First-principles data

* As1 Hg3 I1 Se4 [#186], [1-100], [11-20] shear strain component = +1.12%: PBE+D3(BJ) mean distance to the nearest neighbour 2.596 Å, shortest distance from Se to its first shell of neighbours 2.439 Å, longest distance from Se to its first shell of neighbours 2.689 Å
* ordered SnS0.5Te0.5, atomically thin sheet, in-plane strain: +2%, biaxial: GGA-PBE mean distance to the nearest neighbour 2.724 Å, height between the outermost atoms 2.890 Å, shortest distance from Sn to its first shell of neighbours 2.557 Å, longest distance from Sn to its first shell of neighbours 3.169 Å